niobium tungsten molybdenum silicide Nb2WMoSi8 (Cmm2, No. 35), neutral antisite tungsten on the silicon sublattice (W_Si) (next to 1 Mo, 4 Nb and 5 Si), 36-atom supercell by HSE06 -> density of states within about 0.4 eV of the Fermi level 0.225 states/eV per atom
beta-KP2SbSe6, strontium atom occupying a potassium lattice site (Sr_K), substituted fraction x = 1/4 by PBE0 (remark: doubtful) -> computed widest gap near the Fermi level 1.558 eV
W2Mo13 (P-1), neutral Mo vacancy (site 6 of 7), 30-atom cell by HSE03 -> density of states within about 0.4 eV of the Fermi level 0.519 states/eV per atom
MgIrLi2 intermetallic (Fmmm, No. 69) by TM -> density of states within about 0.4 eV of the Fermi level 0.423 states/eV per atom
CrMn2Si (Fm-3m), (110) surface, 3.9 Å film by PBEsol+SOC (remark: doubtful) -> net moment 0.49 μB per atom
Pb3 S1 Se4 Sn2 (I4/mmm, No. 139), neutral antisite selenium on the lead sublattice (Se_Pb) (next to 6 Se), 30-atom supercell, elemental reference states by HSE06 -> defect formation energy 2.50 eV
TiTaO4 (P21/c), neutral Ta-on-Ti antisite, 36-atom cell, from the pure elements by r2SCAN -> defect formation energy 1.89 eV
ZnGeAs2 (P-4m2), Si substituting for Ge, 1 in 8 by HSE12 -> density of states within about 0.4 eV of the Fermi level 0.012 states/eV per atom
Mg5Y intermetallic (P4/mmm, No. 123), (101) slab, 6.7 Å thin film by r2SCAN -> surface energy 0.93 J/m²
Hf2ZrCrN4 (Pmmm) by LDA -> net moment 0.29 μB per atom
zirconium titanium niobium nitride Zr3Ti3NbN7 (Cm, No. 8) by r2SCAN -> density of states within about 0.4 eV of the Fermi level 0.386 states/eV per atom
Ag2In2STe2Se (C2) by vdW-DF2 -> bulk modulus 33 GPa
Sc4Au2CuGa intermetallic (R-3m, No. 166), (11-20) slab, 11.7 Å thin film by HSE12s -> work function 3.82 eV
Zr3In intermetallic, film with its surfaces parallel to the (0001) planes, about 10 Å thick, with lead in place of the outermost indium by v2-sregTM -> density of states within about 0.2 eV of the Fermi level 1.272 states/eV per atom
yttrium gold silicide YAuSi (P-62m, No. 189), (10-10) slab, 6.0 Å thin film by HSE06 -> density of states within about 0.2 eV of the Fermi level 0.383 states/eV per atom
La3ScZn4 (P4/mmm) by HSE06 (remark: doubtful: it includes the strain energy of another functional's geometry) -> energy of formation -0.31 eV per atom
Cs1 H1 Na1 P1 (11-20) surface (P3m1, No. 156), 10.2 Å thin film by HSE06 -> electron affinity 1.67 eV
La5FeAg2 intermetallic (Pbam, No. 55), (010) slab, 12.2 Å thin film by AM05 -> computed band gap 0.00 eV
Pt3Ag2 intermetallic (P-3m1, No. 164), iridium atom occupying a platinum lattice site (Ir_Pt) (next to 3 Ag and 9 Pt), substituted fraction x = 1/21 by PBEsol -> density of states within about 0.4 eV of the Fermi level 0.829 states/eV per atom
CoPt2Cu4 intermetallic (Immm, No. 71) by r2SCAN -> lattice constant a 2.697 Å, lattice constant b 3.612 Å, lattice constant c 18.28 Å, density 13.11 g/cm³, mean distance to the nearest neighbour 2.551 Å, shortest distance between two atoms 2.472 Å
HfCu2Al intermetallic (P63/mmc, No. 194) by HSE06 -> density of states within about 0.4 eV of the Fermi level 0.267 states/eV per atom
CaZr2Ir2 (Fmmm) by r2SCAN (remark: doubtful) -> lattice constant a 6.381 Å, lattice constant b 6.382 Å
Al3 Co3 Hf2 Ru3 Zr1 (Imm2, No. 44) by r2SCAN+rVV10 -> volume 14.2 Å³ per atom
titanium tin oxide Ti6Sn2O (P-3m1, No. 164), (0001) slab, 4.7 Å thin film by r2SCAN -> work function 4.44 eV